Simulation summary

## Y8C4O3 in C2/m
DFT-r2SCAN results
colour CIELAB (L*): 63
colour CIELAB (a*): 1
colour CIELAB (b*): 8
colour CIELAB (C*): 8

## Ta3NbAu intermetallic in P-1
DFT-r2SCAN results
colour CIELAB (L*): 81
colour CIELAB (a*): 2
colour CIELAB (b*): 5
colour CIELAB (C*): 6

## Sc2MgNb intermetallic in Cmmm
DFT-r2SCAN results
colour CIELAB (L*): 80
colour CIELAB (a*): 1
colour CIELAB (b*): 4
colour CIELAB (C*): 4

## BaBiO3 (barium bismuthate) in R-3
DFT-r2SCAN results
colour CIELAB (L*): 44
colour CIELAB (a*): -6
colour CIELAB (b*): 0.00
colour CIELAB (C*): 6

## Ta2Cr3Co in R-3m
DFT-r2SCAN results
colour CIELAB (L*): 83
colour CIELAB (a*): 0.00
colour CIELAB (b*): 2
colour CIELAB (C*): 2

## Sr3Pd2Ag3 intermetallic in Cmcm
DFT-r2SCAN results
colour CIELAB (L*): 77
colour CIELAB (a*): 0.00
colour CIELAB (b*): 5
colour CIELAB (C*): 5

## ordered Hf0.75Ti0.25Pt in Pm
DFT-r2SCAN results
colour CIELAB (L*): 76
colour CIELAB (a*): -1
colour CIELAB (b*): 6
colour CIELAB (C*): 6

## Ca2IrPtSn4 intermetallic in Amm2
DFT-r2SCAN results
colour CIELAB (L*): 76
colour CIELAB (a*): -2
colour CIELAB (b*): 1
colour CIELAB (C*): 2

## Fe4Pt5Zn intermetallic in P4/mmm
DFT-r2SCAN results
colour CIELAB (L*): 82
colour CIELAB (a*): -3
colour CIELAB (b*): 3
colour CIELAB (C*): 4

## PdInGa in Pnma
DFT-r2SCAN results
colour CIELAB (L*): 84
colour CIELAB (a*): 2
colour CIELAB (b*): 0.00
colour CIELAB (C*): 2

## Nb2AuIn in I4/mmm
DFT-r2SCAN results
colour CIELAB (L*): 78
colour CIELAB (a*): -2
colour CIELAB (b*): -3
colour CIELAB (C*): 4

## LaAg2In2 intermetallic in I4/mmm
DFT-r2SCAN results
colour CIELAB (L*): 77
colour CIELAB (a*): 4
colour CIELAB (b*): 16
colour CIELAB (C*): 16

## RhAuBi4 intermetallic in P4/mmm
r2SCAN+rVV10 results
colour CIELAB (L*): 81
colour CIELAB (a*): 4
colour CIELAB (b*): -2
colour CIELAB (C*): 4

## Ca2MgSn9 intermetallic in P4/mmm
DFT-r2SCAN results
colour CIELAB (L*): 94
colour CIELAB (a*): -1
colour CIELAB (b*): 3
colour CIELAB (C*): 3

## T2-phase Nb5GeB2
DFT-r2SCAN results
colour CIELAB (L*): 77
colour CIELAB (a*): 0.00
colour CIELAB (b*): 4
colour CIELAB (C*): 4

## SrCu2Ag intermetallic in R3m
DFT-r2SCAN results
colour CIELAB (L*): 81
colour CIELAB (a*): 3
colour CIELAB (b*): 6
colour CIELAB (C*): 7

## AuAl intermetallic in Pnma
DFT-r2SCAN results
colour CIELAB (L*): 83
colour CIELAB (a*): 3
colour CIELAB (b*): -1
colour CIELAB (C*): 3

## B2 CuBe
DFT-r2SCAN results
colour CIELAB (L*): 98
colour CIELAB (a*): -4
colour CIELAB (b*): 9
colour CIELAB (C*): 10

## Cu3Te4 in C2/m
DFT-r2SCAN results
colour CIELAB (L*): 90
colour CIELAB (a*): -6
colour CIELAB (b*): 28
colour CIELAB (C*): 29

## YPd2Cu in I4/mmm
DFT-r2SCAN results
colour CIELAB (L*): 75
colour CIELAB (a*): -2
colour CIELAB (b*): -1
colour CIELAB (C*): 2

## NbNiRh2 intermetallic in P4/mmm
DFT-r2SCAN results
colour CIELAB (L*): 84
colour CIELAB (a*): 0.00
colour CIELAB (b*): 0.00
colour CIELAB (C*): 1

## In3Ga11 intermetallic in Immm
DFT-r2SCAN results
colour CIELAB (L*): 95
colour CIELAB (a*): 0.00
colour CIELAB (b*): 0.00
colour CIELAB (C*): 0.00

## MoPt5 in Cmmm
DFT-r2SCAN results
colour CIELAB (L*): 87
colour CIELAB (a*): 0.00
colour CIELAB (b*): 1
colour CIELAB (C*): 2

## CaGeSi in P2/m
DFT-r2SCAN results
colour CIELAB (L*): 73
colour CIELAB (a*): -1
colour CIELAB (b*): -5
colour CIELAB (C*): 6